Calculated properties

With BEEF-vdW on rev-vdW-DF2 geometries, we obtain for an ordered monolayer of the phosphonic acid C12H11O3P (R-PO(OH)2 → RPO3H* + ½ H2, R = biphenyl-4-yl) on unmodified tantalum (110) (remark: not checked against measurements; a small difference, which magnifies errors) a reaction energy per added molecule (on going from 3.72 to 4.35 per nm², negative if favourable) of -2.5 eV.